formula & space group & measured & method & ion-clamped dielectric constant (r²SCAN) \\
\hline
2H-gallium(III) arsenide & - & GaAs (cubic, F-43m): electronic permittivity = 10.89 & r2SCAN & 11.08 \\
BaZnAsH & P4/nmm & - & r2SCAN & 8.17 \\
Cs2Pt3Se4 & Fmmm & - & r2SCAN & 6.23 \\
PbSc2Te4 & P2/m & - & r2SCAN & 11.32 \\
Ba₃Sn₂ & P4₃2₁2 & - & r2SCAN & 18.80 \\
Ge4SiS6 & Cc & - & r2SCAN & 7.43 \\
Pb₂Ti₃O₈ & Cm & - & r2SCAN & 6.36 \\
In₃AsSe₆ & P1̄ & - & r2SCAN & 8.67 \\
Mg₂CdZn₂Te₅ & C2 & - & r2SCAN & 6.45 \\
orthorhombic barium indate & - & - & r2SCAN & 4.15 \\
BaBS3 & P21/c & - & r2SCAN & 4.16 \\
Sr₉Cu₂Zn₄O₁₄ & C2/m & - & r2SCAN & 3.92 \\